DFT results

PET-OMat-S (machine-learned potential) predicts that ZrTiNi2Si4 (space group Pm) has a volume of 13.8 Å³ per atom.
DFT-PBEsol predicts that GeSi3 (space group Pmma) has a volume of 20.8 Å³ per atom.